First-principles data

the reaction CHOH* → CH* + OH* on Si-terminated NbSi2(10-12) / harmonic transition-state theory on RPBE//rev-vdW-DF2 (remark: the surface itself rearranges) / log10 of the forward rate coefficient in s⁻¹ at 200 °C 8.8 / log10 of the forward rate coefficient in s⁻¹ at 300 °C 9.6 / log10 of the forward rate coefficient in s⁻¹ at 400 °C 10.2
the reaction Ni(dmap)2* + O* → Ni(CH3N(CH3)CH2C(CH3)O)(dmap)* + OH* on Ni(111), dmap: 1-dimethylamino-2-propoxide / harmonic transition-state theory on optB88-vdW//rev-vdW-DF2 (remark: the same calculation in rev-vdW-DF2 missed its lab check on barriers) / log10(k$_{f}$/s⁻¹) at 200 °C, per site at unit coverages 0.8 / log10(k$_{f}$/s⁻¹) at 300 °C, per site at unit coverages 3.1 / log10(k$_{f}$/s⁻¹) at 400 °C, per site at unit coverages 4.7 / log10 k$_{b}$ (s⁻¹ per site, unit coverages) at 300 °C 3.9
the reaction SiH2N(CH3)2* → N(CH3)2* + SiH2* on Si-terminated TaSi2(10-12) / harmonic transition-state theory on optB88-vdW//rev-vdW-DF2 (remark: the same calculation in rev-vdW-DF2 missed its lab check on barriers; the barrier may be too low, as DFT didn't follow the whole path) / log10 of the forward rate coefficient in s⁻¹ at 200 °C 7.0 / log10 of the forward rate coefficient in s⁻¹ at 300 °C 8.0 / log10 of the forward rate coefficient in s⁻¹ at 400 °C 8.8 / log10 k$_{b}$ (s⁻¹ per site, unit coverages) at 300 °C 8.0
transfer of CH$_{3}$CH(CH$_{2}$)CH$_{3}$ from adsorbed Al(CH$_{3}$CH(CH$_{2}$)CH$_{3}$)(Me-amd) onto the Al/Ni-terminated NiAl(110) surface to leave adsorbed Al(Me-amd), Me-amd: N,N'-dimethylacetamidinate / harmonic transition-state theory on r2SCAN+rVV10//rev-vdW-DF2 (remark: the same calculation in rev-vdW-DF2 missed its lab check on barriers) / log10 of the forward rate coefficient in s⁻¹ at 200 °C 5.5 / log10 of the forward rate coefficient in s⁻¹ at 300 °C 6.9 / log10 of the forward rate coefficient in s⁻¹ at 400 °C 7.9 / log10 k$_{b}$ (s⁻¹ per site, unit coverages) at 300 °C 10.0